First-principles data

With BEEF-vdW against the same mixture relaxed again, we obtain for ZrTi4N (C2/c, No. 15) (compare: mixture) an energy in BEEF-vdW above the mixture of its competing phases of 52 meV per atom.
With BEEF-vdW against the same mixture relaxed again, we obtain for Fe2CuGe2 (Pmma, No. 51) (compare: mixture) an energy in BEEF-vdW above the mixture of its competing phases of 2 meV per atom.
With BEEF-vdW against the same mixture relaxed again, we obtain for ScHf2N3 (P-3m1, No. 164) (compare: mixture) an energy in BEEF-vdW above the mixture of its competing phases of 10 meV per atom.
Calculations on AgHg2AlS4 (I-42m) (compare: mixture) with BEEF-vdW against the same mixture relaxed again yield an energy in BEEF-vdW above the mixture of its competing phases of 30 meV per atom.
With BEEF-vdW against the same mixture relaxed again, we obtain for Ta2MnAl3 (R-3m, No. 166) (compare: mixture) an energy in BEEF-vdW above the mixture of its competing phases of -18 meV per atom.